First-principles data

silanol-terminated SiO₂ (α-cristobalite, (101) face) with 4.9 single ≡Si–OH sites per nm², N atom (in C6H20HfN3O3Zr; bonded to 2 C and Zr; one of 3 alike) of the adsorbed product of the step Hf-O-H* + Zr(NMe2)4 → Hf-O-Zr(NMe2)3* + HNMe2 (earlier: HfCl4 binds at O-H and loses Cl as HCl, then H2O replaces the grafted group's Cl with OH, releasing HCl (three times)), surface coverage 0.61 nm⁻² by HSE06 ΔSCF on r²SCAN+rVV10 geometries (remark: its lab check passed, but had no case like this; the product may have lower forms) => binding energy E_b of the nitrogen 1s level with respect to the vacuum level of the surface without adsorbates (calibrated to one measured line) 403.00 eV
reaction Ti(SH)₂(g) + e⁻ → Ti(SH)⁺(g) + SH⁻(g) + e⁻ by r²SCAN-D4//ωB97X-D3(BJ) (remark: not checked against measurements) => thermochemical threshold E_th(0 K) 8.32 eV
CHNC(CH₃)NC(ads) → CNC(CH₃)NC(ads) + H(ads) on the Ru(0001) surface by optB88-vdW//rev-vdW-DF2 (remark: the same calculation in rev-vdW-DF2 missed its lab check) => energy barrier for the surface reaction from the adsorbed initial state 0.47 eV
CuAu-type GaInAs₂, (Hᵢ + Vac_Ga) complex, chemically ordered alloy, most stable configuration at every charge state by HSE06 hybrid DFT (remark: not checked against measurements) => lowest diagonal component of the elastic dipole tensor in its principal axes, for charge state -1 and a Fermi level at the valence band edge (positive if it swells the crystal) -3.6 eV, middle eigenvalue of the elastic dipole tensor, charge state -1, E_F at the valence band maximum (positive for lattice expansion) -0.5 eV, most positive principal value of the elastic dipole tensor for charge state -1, Fermi level pinned at the VBM (positive for an expansive defect) -0.1 eV